DFT results

According to PBEsol on HSE06 geometries, Sc on Hf's site next to Zr on Hf's site in monoclinic HfO2 (space group P21/c) (charge +1, spin 1, about C1 symmetry, nucleus: O with 3 Hf at 2.04 to 2.20 Å, 4.03 Å from the atom with the most spin) has a ¹⁷O isotropic hyperfine coupling constant of -5.37 MHz, an anisotropic ¹⁷O hyperfine coupling constant b (A∥ = a + 2b) of -9.33 MHz, a ¹⁷O quadrupolar coupling constant CQ of -2.07 MHz and a site spin magnetisation (Voronoi-cell integration) of 0.125 electrons.